Compound  Symmetry  Case  Theory  Remark  Result
zinc-blende aluminum phosphide  F-43m  Mg in an interstitial position, +2 charge state, 1 × 10²⁰ defects per cm³, excluding phonon scattering by free carriers  PBEsol (partly with r²SCAN force constants) + T-matrix and Boltzmann transport  the same calculation in r2SCAN missed its lab check on dopants that give free carriers; the defect's scattering is probably a little low  mean phonon-defect scattering rate at 1 THz (force-constant perturbation only) 0.054 ns⁻¹; mean phonon-defect scattering rate at 1.5 THz (force-constant perturbation only) 0.35 ns⁻¹; mean phonon-defect scattering rate at 2 THz (force-constant perturbation only) 1.5 ns⁻¹; mean phonon-defect scattering rate at 3 THz (force-constant perturbation only) 23 ns⁻¹; mean phonon-defect scattering rate at 4 THz (force-constant perturbation only) 90 ns⁻¹; mean phonon-defect scattering rate at 6 THz (force-constant perturbation only) 180 ns⁻¹
the reaction Sc(Me-amd)Cp2* → Sc(Me-amd)(Cp)* + (Cp)* on Al/Sc-terminated Al3Sc(111) precovered with 15.3 Al per nm²  -  2.03 nm² cell, Me-amd: N,N'-dimethylacetamidinate  r²SCAN+rVV10//rev-vdW-DF2  the same calculation in rev-vdW-DF2 missed its lab check on clean surfaces' barriers; the surface itself rearranges; the layer rearranges into a higher form than its reference, and a lower one may exist; the path may rise further; only an estimate, as no saddle converged  transition-state energy relative to the adsorbed reactant 0.95 eV; transition-state level on the energy profile, with the gas-phase reactant as zero 0.14 eV
partially F-substituted Si(100)-(2×1):Br (one Br per dimer atom, 6.8 Br nm⁻² exchanged for F)  -  A = 1.18 nm² per surface cell  r²SCAN+rVV10  from a provisional projection  average ICOHP of the F-Si bonds for added F coordinated to 1 Si -8.17 eV; ICOBI bond index of the F–Si bonds, averaged over added F with Si coordination number 1 0.67
gaseous SbHF2  -  name: difluorohydridoantimony  binary-encounter-Bethe (BEB) theory on G0W0 levels//ωB97X-D3(BJ)  this method missed its lab check  peak electron-impact TICS 6.54 Å²
initially bare Mo(211), after adsorbing 1.0 N per nm²  -  reaction 1/2 N2(g) → N(surface), 0.97 nm² cell  r²SCAN+rVV10  this method missed its lab check; r2SCAN+rVV10's magnetism here may be an artefact  average ΔE of reaction over the coverage range from zero to the present coverage -1.54 eV
TiSi2  Fddd  Ca on Si's site  r2SCAN meta-GGA  not checked against measurements  dissolution energy of Ca with elemental bulk Ca and Si as reference states 3.03 eV
hafnium oxide  Pca21  H in an interstitial position neighboring substitutional La on the Hf site, +1 charge state, S = 1/2, symmetry close to C1  DD-PBE0 on HSE06 geometries  a lower, rearranged state exists; the electron may be partly the host's own  spin population summed over all H atoms 0.00 electrons; spin population summed over all Hf atoms -0.02 electrons; spin population summed over all La atoms 0.03 electrons; spin population summed over all O atoms 0.99 electrons
(101) surface of α-cristobalite SiO2 with 4.9 chlorine atoms per square nanometer  -  etch step (*O)3SiCl + HCl(g) + H2O(g) → (*O)2SiCl2 + *OH + H2O(g) (HCl breaking the Si-O back bond, with H2O as the proton's relay), 1.63 nm² slab model  transition-state theory on HSE06-D3(BJ)//r²SCAN+rVV10 with a ωB97M-V cluster correction  r2SCAN+rVV10 missed its lab check on barriers; the products lie above the transition state  log10(k/s⁻¹) for barrier crossing from the adsorbed state at 25 °C -17.0; log10(k/s⁻¹) for barrier crossing from the adsorbed state at 250 °C -5.2; log10(k/s⁻¹) for barrier crossing from the adsorbed state at 600 °C 1.1
transfer of one hydrogen atom from CoH(PF3)4* to the surface, leaving Co(PF3)4*, on I-modified CoSi(100) (Co/Si-terminated, 3.8 preadsorbed I/nm²)  -  lateral cell area: 1.56 nm²  optB88-vdW//rev-vdW-DF2  the same calculation in rev-vdW-DF2 missed its lab check on clean surfaces' barriers; the search may have missed a lower arrangement of the layer; the clean surface's value is doubtful  transition-state energy relative to that on the clean surface, both referenced to the gas phase 0.45 eV
slab model of the tetragonal Hf0.5Zr0.5O2 (101) surface (P42/nmc, free-standing, 6 cation layers)  -  indexed on a 3.6 × 3.6 × 5.2 Å cell, Hf and Zr in alternate planes, 1×2 cell, bare, doped with 2 La for Hf and 1 O vacancy per 90 Å² cell, dopants in the middle layers  r²SCAN+rVV10  not checked against measurements; the doped film is only metastable; the k-mesh can miss a band edge  I_P at the higher-vacuum-level face (pre-doping) 7.10 eV; ionization energy of the face with the lower pre-doping vacuum level 7.06 eV; electron affinity at the face with the higher vacuum level before doping 2.98 eV; electron affinity on the side that had the lower vacuum level in the undoped film 2.94 eV; calculated band gap (counting any surface states) 4.12 eV
CH2OH adsorbate on the Al/Ru-terminated RuAl(110) facet  -  -  RPBE//rev-vdW-DF2  the same calculation in rev-vdW-DF2 missed its lab check  ΔE_form with CH4, H2O and H2 gases as the energy reference 1.76 eV
h-BN  P63/mmc  O on N's site next to interstitial H, at the measured lattice, charge +1, spin 1/2, about Cs symmetry, nucleus: N with 3 B at 1.44 to 1.46 Å, 2.16 Å from the atom with the most spin, mean of 2 alike  PBEsol on HSE06 geometries  -  ¹⁴N Fermi contact hyperfine constant 9.16 MHz; dipolar hyperfine coupling T of ¹⁴N (A∥ = A_iso + 2T) 7.10 MHz; ¹⁴N quadrupole coupling constant e²qQ/h 0.74 MHz; local spin population from Voronoi analysis 0.131 electrons
a single Ti adatom on bare InAs(110)  -  -  HSE06+D3(BJ)//r²SCAN+rVV10  the same calculation in r2SCAN+rVV10 missed its lab check on metal adatoms; the adatom is metastable, as it's lower once it enters or rearranges the surface; it lies within the top layers, so is no ordinary adatom; functionals disagree on its spin  E_ad, free-atom reference (negative for exothermic adsorption) -3.388 eV
vitreous InGaZnO4  -  reaction Ga-O + NH3 → Ga-NH2 + H-O of one molecule with one Ga-O bond, at one 1.85 Å bond picked for a low product, with the attacked Ga bonded to 5 O, and the leaving O to 1 Ga and 2 In at angles of 97° and 150° to the bond, with the molecule beside it, before it reacts  r²SCAN+rVV10  a learned potential made the glass; other bonds change too  Ga–O distance (attacked atom to leaving atom) 1.85 Å; distance from the molecule-derived N to the attacked Ga site 3.09 Å; interatomic distance between the reacting molecule's N and the migrating H 1.02 Å; distance between the leaving-group oxygen and the transferring hydrogen 4.80 Å
SiH2I on CoSi2(111), Si-terminated, precovered with iPr-amd (1.3 nm⁻²)  -  1.49 nm² cell, iPr-amd: N,N'-diisopropylacetamidinate  r²SCAN+rVV10//rev-vdW-DF2  the same calculation in rev-vdW-DF2 missed its lab check on clean surfaces; the clean surface's cell may differ in width  adsorption energy penalty vs. the clean surface (positive = weaker binding) -0.13 eV
short-circuited Ru(0001)/Hf0.5Zr0.5O2(111)/Ru(0001) capacitor with a polar Pca2_1 film  -  6 cation planes thick, ordered alloy, hcp Ru strained to fit the film, abrupt single-domain model, polarization counted from cubic fluorite, with Mo in place of all the outermost cations and 1 O added for each outermost cation at its top interface, polarized toward the top interface, at the interface that the polarization points away from  r²SCAN+rVV10  not checked against measurements; the film became distorted at an interface  density of atomic contacts across the interface between film-side Hf and electrode-side Ru 15.5 per nm²; shortest contact distance between film Hf and electrode Ru atoms 3.01 Å; mean separation of film Hf and electrode Ru atoms in contact across the interface 3.43 Å
ferroelectric o-phase (Pca21) HfO2 (001) layer between two grounded Ti-terminated TiN (111) contacts  -  8 cation planes thick, rock-salt TiN strained to fit the film, abrupt single-domain model, polarization counted from cubic fluorite, with 1/2 O removed and 1/2 F added for each outermost cation at its top interface, polarized away from the top interface, at the interface that the polarization points away from  r²SCAN+rVV10  not checked against measurements  density of atomic contacts across the interface between film-side Hf and electrode-side Ti 22.9 per nm²; shortest contact distance between film Hf and electrode Ti atoms 3.07 Å; mean separation of film Hf and electrode Ti atoms in contact across the interface 3.39 Å
Zn2SnO4 (P4122) containing 7.7×10²⁰ cm⁻³ substitutional Sb on Zn sites (3.12% site fraction)  -  neutral dopants in a periodic supercell, site with 4 O neighbours, lattice fixed at the undoped host's r2SCAN values, site symmetry 2  r2SCAN meta-GGA  not checked against measurements  Δ_SOC(E_F − E_C) for the undoped host with rigid bands at the same electron concentration n 0.000 eV
stepped Al(100) surface with a single Ti adatom at a close-packed step  -  -  RPBE  the adatom is metastable, as it's lower once it enters or rearranges the surface  relative energy of the lower-edge step site (terrace = 0) -0.516 eV
zircon-type hafnium silicate  -  substitutional Sb on the Hf site, charge -2, spin 1/2, about D2d symmetry, nucleus: Si with 4 O at 1.61 to 1.65 Å, 3.03 Å from the atom with the most spin, mean of 2 alike  HSE06 hybrid DFT  this charge is never the stable one  local spin population from Voronoi analysis 0.011 electrons; integrated s spin density inside the atomic PAW sphere -0.001 electrons; atomic p spin population ρ_p (PAW sphere) -0.003 electrons; d-orbital spin population in the atom's PAW sphere -0.001 electrons
intermediate in the gas-phase ligand metathesis RuHCl(CO)3 + AlH3 → RuH2(CO)3 + AlH2Cl  -  singlet state, old and new bonds both present  ωB97X-D3(BJ)  -  S_rel (298 K, 1 bar, separated reactants as zero) -161.6 J/(mol K); Ru–Al bond length (additional bond between the reactants) 2.70 Å; Mayer bond index of the additional Ru–Al bond joining the two reactants 0.31; Hirshfeld fragment charge (first reactant) 0.12 e
clean Ru(0001)  -  N atom (bonded to 2 C and Ta, and to Ru of the surface; one of 2 alike) of intact adsorbed Ta(NtBu)(NEt2)3, adsorbed at a surface density of 0.63 × 10¹⁴ per cm²  RPBE ΔSCF on r²SCAN+rVV10 geometries  its lab check passed, but had no case like this  N 1s BE (vs. E_F, one-point calibration to experiment) 398.08 eV
wurtzite AlN  P63mc  W on Al's site, net spin 2 μB at charge +1 and 3 μB at charge 0  DD-r²SCAN  the spin is unsure  (1+/0) thermodynamic transition level above the valence band edge 4.52 eV; (1+/0) thermodynamic transition level below the conduction band edge 2.13 eV
clean Ir(111)  -  C atom (bonded to H and 2 C) of intact adsorbed Ir(acac)3, adsorbed at a surface density of 0.63 × 10¹⁴ per cm²  r²SCAN ΔSCF on r²SCAN+rVV10 geometries  its lab check passed, but had no case like this; a charge-transfer final state, so the main line may lie higher  C 1s BE (vs. E_F, one-point calibration to experiment) 284.34 eV
HfZrO4  Cmmm  Sr on Hf's site, in the growth that favours it most, with chemical potentials relative to the elements of -5.72 eV for Sr and -9.21 eV for Hf  r²SCAN with HSE06 band edges  the host itself is unstable; the chemical potentials are unsure; not checked against measurements  defect formation energy of the -2 charge state for E_F at the valence band edge 6.21 eV; energy of defect formation with the Fermi level at the gap centre 0.91 eV
alpha-alumina  -  substitutional Mg on the Al site neighboring substitutional C on the Al site, charge +2, spin 1, about C1 symmetry, nucleus: O with 3 Al at 1.79 to 1.87 Å, 2.55 Å from the atom with the most spin  r²SCAN on HSE06 geometries  -  C_Q(¹⁷O) 3.25 MHz; local spin population from Voronoi analysis 0.093 electrons
ligand-exchange channel of the gas-phase RhH(CO)4 + SiH3N(CH3)2 reaction leading to Rh(N(CH3)2)(CO)4 + SiH4  -  -  PBE0-D3(BJ)//ωB97X-D3(BJ)  not checked against measurements  ΔH of reaction at 298 K 145.9 kJ mol⁻¹
C-type yttrium oxide  -  substitutional F on the O site, total magnetization (μB): 0 for q = +1, 1 for q = 0  HISS  such values missed their lab check  vertical absorption energy for exciting an electron from the defect at charge 0 to the conduction band 2.11 eV
zinc-blende indium phosphide  -  P interstitial, total magnetization (μB): 0 for q = +1, 1 for q = 0  HISS  a lower electronic state was found; one vibration describes it poorly; from an extrapolated curve; such values missed their lab check  Huang-Rhys parameter for charge state 0, from the relaxed geometry of charge state +1 85
H interstitial at SiO2/polar GaN interfaces  -  N-face (000-1) GaN/SiO2 interface 2, 4.8 Å on the GaN side, bonded to 1 N in charge state +1, to 3 Ga in charge state -1  HSE06 hybrid DFT  one site in one model; a metastable level; this method missed its lab check  defect transition level (0/-1) above E_V of GaN 1.98 eV; energy from the 0/-1 defect transition level up to the GaN CBM 1.23 eV; trap energy E_T − E_V for the 0/-1 transition, with respect to the a-SiO2 valence band 3.05 eV; CTL (0/-1) depth below the a-SiO2 CBM 4.42 eV
vitreous Zn2SiO4  -  reaction Zn-O + HCl → Zn-Cl + H-O of one molecule with one Zn-O bond, at one 3.36 Å bond picked for a low transition state, with the attacked Zn bonded to 3 O, and the leaving O to 1 Si and 2 Zn at angles of 64°, 113° and 139° to the bond, in the product  r²SCAN+rVV10  a learned potential made the glass; other bonds change too; the molecule falls apart with no barrier; the attacked bond doesn't fully break  Zn–O distance (attacked atom to leaving atom) 3.15 Å; distance from the molecule-derived Cl to the attacked Zn site 2.31 Å; interatomic distance between the reacting molecule's Cl and the migrating H 2.65 Å; distance between the leaving-group oxygen and the transferring hydrogen 1.04 Å
CH2C(O)CHC(CH)O(a) → CH2C(O)CHC(C)O(a) + H(a) on the Rh(100) facet  -  -  harmonic transition-state theory on r²SCAN+rVV10//rev-vdW-DF2  the same calculation in rev-vdW-DF2 missed its lab check on barriers  log₁₀ of the forward rate constant k_f (s⁻¹) at 200 °C 7.6; log₁₀ of the forward rate constant k_f (s⁻¹) at 300 °C 8.7; log₁₀ of the forward rate constant k_f (s⁻¹) at 400 °C 9.5; log10 k_b (s⁻¹ per site, unit coverages) at 300 °C 6.3